Calculated properties

cubic WMoNa4O8 [F-43m] was studied in WC, where its enthalpy of formation equals -2.11 eV/atom.

Within SCAN, a two-dimensional crystal of CrCl3 (remark: doubtful: it includes the strain energy of another functional's geometry) is found to have an enthalpy of formation of -1.55 eV/atom.

Within rSCAN, tetragonal TiZrPb2O6 [I4mm] is found to have an enthalpy of formation of -2.69 eV/atom.

Within DFT-PBEsol, Y3Sc2InN6 [Cm] is found to have an enthalpy of formation of -1.58 eV/atom.

Within DFT (LDA), tetragonal ScYN2 [P4/mmm] (remark: doubtful: it includes the strain energy of another functional's geometry) is found to have an enthalpy of formation of -2.10 eV/atom.

HfSnSe2S2 [Cm] was studied in vdW-DF-cx (remark: doubtful: it includes the strain energy of another functional's geometry), where its enthalpy of formation equals -1.04 eV/atom.

monoclinic AlGa7P3As5 [Pm] was studied in DFT-PBEsol, where its enthalpy of formation equals -0.36 eV/atom.

Within r2SCAN+D3(BJ), a sheet of In4Se3S [C2/m] (1 layer) is found to have an enthalpy of formation of -0.63 eV/atom.

orthorhombic AlIn5As6 [Pmm2] was studied in PET-OMat-S (machine-learned potential), where its enthalpy of formation equals -0.27 eV/atom.

Within DFT (LDA), a two-dimensional crystal of monoclinic Sb3GaSe4Te2 [Cm] (1-layer-thick film) (remark: doubtful: it includes the strain energy of another functional's geometry) is found to have an enthalpy of formation of -0.17 eV/atom.

Within DFT-PBE, rhombohedral NbTaNa2O6 [R3] is found to have an enthalpy of formation of -2.57 eV/atom.

rhombohedral Ge3Si3N8 [R-3m] was studied in PBE+D3 (remark: doubtful: it includes the strain energy of another functional's geometry), where its enthalpy of formation equals -0.57 eV/atom.

Within DFT-PBEsol, a two-dimensional crystal of monoclinic PtSn2ZrSe8 [P2/m] (1-layer-thick film) (remark: doubtful: it includes the strain energy of another functional's geometry) is found to have an enthalpy of formation of -0.54 eV/atom.

Within DFT-PBEsol, HfSn2SiO8 [Pmmm] is found to have an enthalpy of formation of -2.35 eV/atom.

monoclinic AlGa2In3Sb6 [Pm] was studied in DFT (LDA), where its enthalpy of formation equals -0.09 eV/atom.

Within PET-OMat-S+D3(BJ) (machine-learned potential), a two-dimensional crystal of γ-GaSe [R3m] (1-layer-thick film) is found to have an enthalpy of formation of -0.50 eV/atom.

Bi2Sb2Se3Te3 [Pm] was studied in SevenNet-0 (machine-learned potential), where its enthalpy of formation equals -0.27 eV/atom.

YAl3N4 [Cmmm] was studied in DFT-PBEsol, where its enthalpy of formation equals -1.27 eV/atom.

trigonal PbBrI [P3m1] was studied in DFT (LDA), where its enthalpy of formation equals -1.05 eV/atom.

Within PBE+D3(BJ), a sheet of TiSnPtSe6 [Cm] (1 layer) is found to have an enthalpy of formation of -0.47 eV/atom.

Within PW91, enargite-type Cu3PS4 (remark: doubtful: it includes the strain energy of another functional's geometry) is found to have an enthalpy of formation of -0.29 eV/atom.

rhombohedral Al8AsP3Bi4 [R3m] was studied in PET-MAD-S 1.6 (machine-learned potential), where its enthalpy of formation equals -0.23 eV/atom.

Within rSCAN, monoclinic NbAlN2Br2 [Pm] (remark: doubtful: it includes the strain energy of another functional's geometry) is found to have an enthalpy of formation of -1.03 eV/atom.

Within DFT-r2SCAN, tetragonal CrSi2 [I4/mmm] (remark: doubtful: it includes the strain energy of another functional's geometry) is found to have an enthalpy of formation of -0.25 eV/atom. Experiment gives CrSi2 (hexagonal, P6222) a formation enthalpy of -100.5 kJ/mol, or -0.3472 eV/atom (298 K).